DFT results

formula & case & theory & Pb-H distance [Å] \\
\hline
gaseous PbH & name: lead monohydride & ωB97X-D3(BJ) & 1.836 \\